Simulation summary

| Formula | Case | Method | Remark | Result |
|---|---|---|---|---|
| *CH₃OH → *CH₂OH + *H on PF₃*-precovered Rh(111), 3.0 PF₃* nm⁻² | 1.01 nm² of surface per periodic cell | optB88-vdW//rev-vdW-DF2 | not checked against measurements | reaction energy at infinite separation of the adsorbed species -0.01 eV |
| H-saturated 4H-SiC(0001̄), where each top C atom holds one H | etch step (*Si)2CH2 → the surface without it + CH2(g) (CH2 leaving; once the site has reacted with 1 H2), simulation cell with a 0.98 nm² cross-section parallel to the surface | r2SCAN+rVV10 | this method missed its lab check on desorption; on the hexagonally stacked one of this polytype's two terraces | ΔEr for forming the separated products 4.53 eV |
| CH₃NH* → CH₃N* + H* on the Al-terminated D0₂₃ ZrAl₃(110) surface | - | r2SCAN+rVV10//rev-vdW-DF2 | not checked against measurements | reaction energy at infinite separation of the adsorbed species 0.30 eV |
| the reaction Ni(acac)2* → Ni(CH3C(O)CHC(CH2)O)(acac)* + H* on Al-terminated Ni2Al3(10-11) | acac: acetylacetonate | RPBE//rev-vdW-DF2 | this method puts whole depositions too far uphill | reaction energy at infinite separation of the adsorbed species -0.25 eV |
| the reaction CH2NH2* → CHNH2* + H* on Pt(111) | - | rev-vdW-DF2 | not checked against measurements | reaction energy at infinite separation of the adsorbed species 0.02 eV |
| cleavage reaction N₂H₄(a) → 2 NH₂(a) on the C₆H₆-covered Mo(321) facet (1.2 C₆H₆ per square nanometre) | 1.67 nm² of surface per periodic cell | r2SCAN+rVV10//rev-vdW-DF2 | not checked against measurements | reaction energy at infinite separation of the adsorbed species -3.79 eV |
| the reaction CCHC* → CHC* + C* on Ir(211) precovered with 5.5 O per nm² | 1.09 nm² cell | optB88-vdW//rev-vdW-DF2 | not checked against measurements | reaction energy at infinite separation of the adsorbed species -0.48 eV |
| Si₂H₆(ads) → 2 SiH₃(ads) on Ru(0001) with 11.8 preadsorbed F atoms per nm² | 1.02 nm² of surface per periodic cell | RPBE//rev-vdW-DF2 | not checked against measurements; it may split as it lands; an adsorbed state may be short-lived | reaction energy at infinite separation of the adsorbed species -0.29 eV |
| SiO₂(101) (α-cristobalite, 4.9 single silanols/nm²) | reaction O-ZrI3* + H2O → O-ZrI2(OH)* + HI (co-reactant's ligand exchange; following O-H* + ZrI4 → O-ZrI3* + HI; the grafted Zr is bonded to one O and one OH of the surface), calculated in a cell of 1.63 square nanometers | HSE06-D3(BJ)//r2SCAN+rVV10 with a ωB97M-V cluster correction | not checked against measurements | reaction energy with reactants and products at infinite separation 0.17 eV; ΔE (separated reactants → adsorbed products, before desorption) -0.33 eV; ΔE for desorption of the volatile product 0.50 eV |
| β-Si₃N₄(0001) surface with 6.0 NH₂/nm² and 6.0 NH/nm² | reaction N-H* + N-Sn(NMe2)3* → (N)2Sn(NMe2)2* + HNMe2 (later ligand exchange; following N-H* + Sn(NMe2)4 → N-Sn(NMe2)3* + HNMe2; the grafted Sn is bonded to one NH of the surface), calculated in a cell of 1.50 square nanometers | HSE06-D3(BJ)//r2SCAN+rVV10 with a CCSD(T) cluster correction | not checked against measurements; may be largely strain | E(separated products) − E(initial state) 0.57 eV; surface reaction energy before desorption of the gaseous product 0.28 eV; ΔE for desorption of the volatile product 0.29 eV |
| *CH₄ → *CH₃ + *H on NiAl(100) (Al-terminated) | - | optB88-vdW//rev-vdW-DF2 | not checked against measurements | reaction energy at infinite separation of the adsorbed species -0.73 eV |
| breakdown of CH₂CH already adsorbed on Co/Si-terminated CoSi₂(110) into CH₂* and CH* | - | optB88-vdW//rev-vdW-DF2 | not checked against measurements | reaction energy at infinite separation of the adsorbed species -0.04 eV |